DFT results

Compound; System; Functional; Remark; Result
dissociation of adsorbed SiH3N(CH3)2 into adsorbed N(CH3)2 and SiH3 on the Ni/Si-terminated NiSi(111) surface bearing 1.9 acetylacetonate (acac) per nm²; 1.54 nm² cell, acac: acetylacetonate; harmonic transition-state theory on RPBE//rev-vdW-DF2; "no saddle, and the path may rise further; may be too fast, as any rise to the separated fragments isn't counted"; log10 of the reaction probability per collision from the gas (300 °C, if the layer doesn't block it) -16.2
the reaction Co(iPr-amd)2* → Co(CH3CH(CH2)NC(CH3)NCH(CH3)CH3)(iPr-amd)* + H* on Co/Si-terminated CoSi(100) precovered with 20.5 Co per nm²; 1.56 nm² cell, iPr-amd: N,N'-diisopropylacetamidinate; harmonic transition-state theory on rev-vdW-DF2; "this method missed its lab check on clean surfaces' barriers; may be too fast, as any rise to the separated fragments isn't counted"; "log10 of the forward rate constant in s⁻¹ (200 °C) 7.0; log10 of the forward rate constant in s⁻¹ (300 °C) 8.0; log10 of the forward rate constant in s⁻¹ (400 °C) 8.7; log10 of the reaction probability per collision from the gas (300 °C) 0.0"
bare β-Ga2O3(010); "surface Ga atom (bonded to 3 O, and to Cl of the adsorbate; 0.1 Å above the adsorbate-free surface's top heavy atom; Ga-O 1.77 to 1.91 Å, Ga-adsorbate Cl 2.31 Å; one of 2 alike) beside reacted HfCl4 (split into Cl3Hf (on Ga and O) and Cl (on Ga)), coverage 0.73 per nm²"; PBEsol ΔSCF on r²SCAN+rVV10 geometries; "its lab check passed, but had no case like this; the surface is metastable, as it has a lower form; its calibration, in a metal, may not carry over; other products may be lower"; core-level Ga 2p3/2 binding energy (from the vacuum level of the adsorbate-free surface, calibrated to one measured line) 1123.03 eV
(100)-oriented Si slab with a 2×1 reconstruction and every dimer atom singly terminated by H; one impact of a neutral 5 eV H atom, impinging along the normal, aimed 0.1 Å from the highest Si, with the line 0.58 Å from an H atom 1.4 Å over the top and 0.10 Å from an Si atom in the top level, surface at 0 K, at maximum projectile force; RPBE on r²SCAN geometries; "not checked against measurements; one trajectory, not a mean"; potential energy (relative to the slab at rest and the projectile far away) 2.71 eV
amorphous InGaO_x (In/Ga = 2/1); "O atom (bonded to 2 In and 2 Ga; 2.60 Å from the defect) at an O vacancy holding one H (charge -1; as H on metal; the missing O was bonded to 3 In and 1 Ga; nearest metals In at 1.9 Å, Ga at 2.1 Å, In at 2.1 Å, In at 2.6 Å and In at 3.3 Å)"; LAK on r²SCAN geometries; "such values missed their lab check; a learned potential made the glass; the structure isn't a minimum in HSE06; it may ionize in a larger cell; metals trap two of the electrons, and in HSE06 such forms are almost never as stable as charge +1"; quadrupole coupling C_Q of ¹⁷O -3.38 MHz
amorphous In-Ga-Zn oxide (In:Ga:Zn = 3:1:1); "In atom (bonded to 5 O; to 6 O without the defect; 3.31 Å from the defect) at an O vacancy holding two H (charge +2; as one H on metal and a hydroxyl; the missing O was bonded to 4 In; nearest metals In at 2.1 Å, In at 2.5 Å, In at 2.6 Å, In at 3.1 Å and In at 3.7 Å)"; HSE06 on r²SCAN geometries; "such values missed their lab check, which had only other elements; a learned potential made the glass"; quadrupole coupling C_Q of ¹¹⁵In 222 MHz
clean InAs(111)B-2×2; reaction AsH2C(CH3)3(g) → AsHC(CH3)3* + H* (dissociative adsorption) at two atoms of one trimer (bare As and bare As), 1.92 nm² cell; HSE06-D3(BJ)//r²SCAN+rVV10; not checked against measurements; "adsorption energy before reaction (negative if bound) -0.67 eV; reaction energy (from the separated reactants to the product) -0.65 eV"
c-boron nitride; B-on-N antisite defect, charge +3, spin 1/2, about C1 symmetry, nucleus: B with 3 N at 1.48 to 1.60 Å and 1 B at 1.67 Å, 1.67 Å from the atom with the most spin; HSE06; "this charge is never the stable one; in a test radical the isotropic part was over 25% off the all-electron value"; "isotropic ¹¹B hyperfine coupling a 36.5 MHz; axial ¹¹B hyperfine coupling b (A∥ = a + 2b) 12.5 MHz"